Simulation summary

Compound  System  Functional  Remark  ¹¹⁵In C_Q [MHz]
amorphous In-Ga oxide (In:Ga = 2:1)  In atom (bonded to 6 O; 3.43 Å from the defect) at an O vacancy holding two H (charge 0; as two H on metals; the missing O was bonded to 1 In and 2 Ga; nearest metals Ga at 2.0 Å, Ga at 2.1 Å, In at 2.4 Å, In at 2.9 Å and Ga at 3.6 Å)  LAK on r²SCAN geometries  such values missed their lab check, which had only other elements; a learned potential made the glass  198